Formula & Space group & Case & Method & Root-mean-square displacement of Cu along one axis at 298 K by r2SCAN [Å] \\
\hline
Cu2HgSnS4 & I-42m & element: Cu & r2SCAN, harmonic & 0.135 \\
cubic Pd2CuZn & Fm-3m & element: Cu & r2SCAN, harmonic & 0.084 \\
CuCd2GaTe4 & I-42m & - & r2SCAN+rVV10, harmonic & 0.142 \\
Cu2HgSnTe4 & I-42m & element: Cu & r2SCAN, harmonic & 0.139 \\